First-principles data

DFT (r2SCAN) run on IrAsTe (Pmn21) finished: volume = 20.7 Å³/atom
DFT (r2SCAN) run on GeSi5P4 (C2/m) finished: volume = 22.3 Å³/atom
DFT (r2SCAN) run on Sc2CrO6 (scandium chromium oxide) (C2/c) finished: volume = 11.2 Å³/atom
DFT (r2SCAN) run on SrAlSiF (P3m1) finished: volume = 20.5 Å³/atom
DFT (r2SCAN) run on ordered LiSn0.5Ge0.5F3 (R3m) finished: volume = 13.5 Å³/atom
DFT (r2SCAN) run on ordered Cs0.2Li0.8Cl (Cmmm) finished: volume = 22.4 Å³/atom
DFT (r2SCAN) run on Cs6WO6 (cesium tungsten oxide) (R-3) finished: volume = 23.4 Å³/atom
DFT (r2SCAN) run on Na2Pb2O3 (sodium lead oxide) (C2/m) finished: volume = 21.6 Å³/atom
r2SCAN+rVV10 run on LiCaP (lithium calcium phosphide) (Pnma) finished: volume = 18.8 Å³/atom
DFT (r2SCAN) run on Ca-Zn compound CaZn12 (I4/mmm) finished: volume = 15.3 Å³/atom
r2SCAN+rVV10 run on InMoO4 (indium molybdenum oxide) (C2/m) finished: volume = 11.8 Å³/atom
r2SCAN+U run on Li2MoF4 (lithium molybdenum fluoride) (C2/m) finished: volume = 14.5 Å³/atom
DFT (r2SCAN) run on Li2Mg2S3 (R-3m) finished: volume = 16.5 Å³/atom
DFT (r2SCAN) run on Th4Ge3 (thorium germanide) (R-3m) finished: volume = 30.1 Å³/atom
r2SCAN+rVV10 run on CsAgTiSe3 (cesium silver titanium selenide) (Cmcm) finished: volume = 26.3 Å³/atom
DFT-PBE run on LiCa2In (Fm-3m) finished: volume = 28.9 Å³/atom